1. Ba$_{7}$Bi$_{3}$O$_{2}$ (space group I4/mmm): r2SCAN+rVV10 density 6.41 g/cm³, energy above competing phases 18 meV/atom, cohesive energy 4.13 eV/atom, states at Fermi level 0.38 per eV per atom
2. Mg3CdSe4 (space group P-43m): r²SCAN shear modulus 17 GPa, Young's modulus 46 GPa
3. YNiGe$_{2}$ (space group Cmcm): r²SCAN volume 17.6 Å³/atom
4. ordered Mg$_{0.75}$Hg$_{0.25}$Te (space group P$\bar{4}$3m), $\mathrm{Zn_{i}}$ center: the study of a defect (r2SCAN+rVV10, against HSE06's band edges) defect's formation energy in mid-gap, under the growth that favours it 1.09 eV, interstitial's formation energy in mid-gap, from its element 0.34 eV